1. GeV2O4 (space group Fd-3m, no. 227), start: HSE06: G0W0 from HSE06 band gap by G0W0 from HSE06 2.43 eV, least direct gap within one spin by G0W0 from HSE06 2.43 eV, splitting of the conduction edge between the spins by G0W0 from HSE06 0.00 eV, splitting of the valence edge between the spins by G0W0 from HSE06 0.00 eV
2. Cu2Ni5O8 (space group I4/m, no. 87): r2SCAN+U shear modulus 82 GPa, Young's modulus 214 GPa
3. Y4O5 (space group Pbca): r2SCAN+rVV10 net magnetic moment 0.0 μB/atom
4. Nb5Ru4B (space group Pm, no. 6): r2SCAN density 9.80 g/cm³, energy above competing phases 35 meV/atom, cohesive energy 6.74 eV/atom, states at Fermi level 0.65 per eV per atom